DFT results

BaPdIn(0 1 0) surface (space group C2/m), 4.7 Å film; DFT-HSE06 (remark: doubtful: it includes the strain energy of another functional's geometry); surface formation energy 0.7 J m-2
BaSrPt(11-20) surface (space group P3m1), 11.0 Å film; HSE03 (remark: doubtful: it includes the strain energy of another functional's geometry); surface formation energy 0.5 J m-2
Ga₃BNAs₃(0 1 0) surface (space group Cm), 9.1 Å film; DFT-PBEsol; surface formation energy 0.3 J m-2
SrMg₂O₃(1 0 0) surface (space group Immm), 5.0 Å film; DFT-r2SCAN; surface formation energy 1.7 J m-2
Ba2Cd (space group I4/mmm), (110) surface, 17.8 Å film; HISS (remark: doubtful: it includes the strain energy of another functional's geometry); surface formation energy 0.4 J m-2
V₅Mo₃(1 1 0) surface (space group P4/mmm), 4.3 Å film; HISS (remark: doubtful: it includes the strain energy of another functional's geometry); surface formation energy 3.0 J m-2
Pb₄SnSe₄Te(0 1 0) surface (space group Cm), 8.7 Å film; DFT-PBEsol; surface formation energy 0.3 J m-2
MnFe₂Ni₃(1 0 1) surface (space group P4/mmm), 9.5 Å film; DFT-HSE06 (remark: doubtful: it includes the strain energy of another functional's geometry); surface formation energy 1.9 J m-2
Na₄UO₅(0 0 1) surface (space group I4/m), 6.9 Å film; PBEsol+U (remark: doubtful: it includes the strain energy of another functional's geometry); surface formation energy 0.6 J m-2
CoNi₄Cu₅(1 1 0) surface (space group C2/m), 10.1 Å film; EAM (force field); surface formation energy 1.9 J m-2
Sc₃Se₂S₂(1 1 0) surface (space group C2/m), 3.5 Å film; DFT-r2SCAN; surface formation energy 0.8 J m-2
Sr5SSe4 (space group I4/mmm), (100) surface, 4.4 Å film; PET-OMat-S (machine-learned potential); surface formation energy 0.6 J m-2
La₃PSe₂(0 0 1) surface (space group Immm), 6.4 Å film; HSEsol (remark: doubtful: it includes the strain energy of another functional's geometry); surface formation energy 0.8 J m-2
Al3B2As5 (space group Imm2), (100) surface, 3.7 Å film; r2SCAN+D3(BJ)+SOC (remark: doubtful: it includes the strain energy of another functional's geometry); surface formation energy 0.8 J m-2
Sr₄S₃(10-11) surface (space group R-3m), 7.3 Å film; DFT-PBEsol; surface formation energy 0.9 J m-2
CaAgGe₂(0 1 0) surface (space group P2₁/m), 8.5 Å film; r2SCAN+SOC (remark: doubtful: it includes the strain energy of another functional's geometry); surface formation energy 0.8 J m-2
Ag3BiTe4 (space group Pmn21), (010) surface, 15.5 Å film; DFT-r2SCAN; surface formation energy 0.2 J m-2
SrPdCuAsSb (space group P4/nmm), (100) surface, 4.5 Å film; PET-OMat-S (machine-learned potential); surface formation energy 0.6 J m-2
stannite Cu₂FeSnS₄(1 0 0) surface, 10.8 Å film; DFT-PBEsol (remark: not the ground state); surface formation energy 0.8 J m-2
Nb2WRuO8 (space group Cmmm), (010) surface, 10.3 Å film; DFT-r2SCAN; surface formation energy 1.2 J m-2
BaAlSnH(11-20) surface (space group P3m1), 6.9 Å film; DFT-r2SCAN; surface formation energy 0.8 J m-2
Ta₂WCu(1 1 0) surface (space group P4/mmm), 4.6 Å film; DFT-r2SCAN; surface formation energy 2.5 J m-2
WPtNi(1 0 0) surface (space group I4mm), 5.4 Å film; DFT-r2SCAN; surface formation energy 2.6 J m-2
Ca₂ZrO₄(0 1 0) surface (space group Pbam), 9.8 Å film; DFT-PBEsol; surface formation energy 1.1 J m-2